Computed values

1. Hf₂ZrPtS₈ [#2]: DFT-LDA (remark: doubtful: the gap is so narrow that the bands may be inverted) hole effective mass mh* harmonically averaged over directions 0.510 m_0